{"formula": "FeNi4", "sg": "Cmmm", "xc": "r²SCAN", "ρ [g/cc]": 8.96, "energy relative to the most stable decomposition products [meV per atom]": 2, "atomization energy per atom [eV/atom]": 4.76, "density of states at the Fermi level [per eV per atom]": 0.63, "experimental value": "Fe0.2Ni0.8 (alloy, fcc, Fm-3m): density = 8.65 g/cm³ (298 K)"}
{"formula": "Mg3Au", "sg": "P63cm", "xc": "r²SCAN", "ρ [g/cc]": 5.67, "energy relative to the most stable decomposition products [meV per atom]": -37, "atomization energy per atom [eV/atom]": 2.57, "density of states at the Fermi level [per eV per atom]": 0.28}
{"formula": "Ca₂CdSe₃", "sg": "C2/c", "xc": "r²SCAN+rVV10", "ρ [g/cc]": 4.80, "energy relative to the most stable decomposition products [meV per atom]": 44, "atomization energy per atom [eV/atom]": 4.07}
{"formula": "GdMgPd", "sg": "P-62m", "xc": "r²SCAN", "ρ [g/cc]": 7.24, "energy relative to the most stable decomposition products [meV per atom]": -15, "atomization energy per atom [eV/atom]": 3.92, "density of states at the Fermi level [per eV per atom]": 0.64}
{"formula": "Cd2Sb2O7", "sg": "Fd-3m", "xc": "r²SCAN", "ρ [g/cc]": 7.06, "energy relative to the most stable decomposition products [meV per atom]": -56, "atomization energy per atom [eV/atom]": 4.01}
{"formula": "Nb₅Sn", "sg": "Cmmm", "xc": "r²SCAN", "ρ [g/cc]": 8.72, "energy relative to the most stable decomposition products [meV per atom]": 28, "atomization energy per atom [eV/atom]": 6.03, "density of states at the Fermi level [per eV per atom]": 0.82}
{"formula": "zinc-blende CoO", "sg": "F-43m", "xc": "r²SCAN", "ρ [g/cc]": 5.46, "energy relative to the most stable decomposition products [meV per atom]": 75, "atomization energy per atom [eV/atom]": 4.90, "experimental value": "CoO (Fm-3m): cohesive energy = 937 kJ/mol (heats of formation); CoO (halite, Fm-3m): density = 6.45 g/cm³ (calculated from molar volume)"}
{"formula": "Y2CdGe2", "sg": "P4/mbm", "xc": "r²SCAN", "ρ [g/cc]": 6.46, "energy relative to the most stable decomposition products [meV per atom]": -37, "atomization energy per atom [eV/atom]": 4.23, "density of states at the Fermi level [per eV per atom]": 0.28}
{"formula": "Sr₂LuNbO₆", "sg": "P2₁/c", "xc": "r²SCAN", "ρ [g/cc]": 6.50, "energy relative to the most stable decomposition products [meV per atom]": -47, "atomization energy per atom [eV/atom]": 6.54}
{"formula": "cubic perovskite BaMoO3", "sg": "Pm-3m", "xc": "r²SCAN+rVV10", "ρ [g/cc]": 7.07, "energy relative to the most stable decomposition products [meV per atom]": -45, "atomization energy per atom [eV/atom]": 6.07, "density of states at the Fermi level [per eV per atom]": 0.31, "experimental value": "density = 7.079 g/cm³ (perovskite type, X-ray cell volume)"}
{"formula": "Ag₂PbS₃", "sg": "Cmc2₁", "xc": "r²SCAN", "ρ [g/cc]": 5.64, "energy relative to the most stable decomposition products [meV per atom]": 133, "atomization energy per atom [eV/atom]": 3.06, "density of states at the Fermi level [per eV per atom]": 0.02}
{"formula": "SrY₇Mo₈F₄₈", "sg": "P1̄", "xc": "r²SCAN+U", "ρ [g/cc]": 3.41, "energy relative to the most stable decomposition products [meV per atom]": 65, "density of states at the Fermi level [per eV per atom]": 0.22}
{"formula": "BiCd₂O₂(AsO₄)", "sg": "Cmc2₁", "xc": "r²SCAN", "ρ [g/cc]": 7.09, "energy relative to the most stable decomposition products [meV per atom]": -25, "atomization energy per atom [eV/atom]": 3.81}
{"formula": "YCu₂Ga₃", "sg": "P6/mmm", "xc": "r²SCAN+rVV10", "ρ [g/cc]": 7.38, "energy relative to the most stable decomposition products [meV per atom]": 46, "atomization energy per atom [eV/atom]": 4.06, "density of states at the Fermi level [per eV per atom]": 0.25}
{"formula": "TiGeSi", "sg": "C2/c", "xc": "DFT-LDA", "ρ [g/cc]": 5.75, "energy relative to the most stable decomposition products [meV per atom]": 24, "density of states at the Fermi level [per eV per atom]": 0.37}
{"formula": "Mg₄Cu", "sg": "C2/m", "xc": "OFR2", "ρ [g/cc]": 2.70}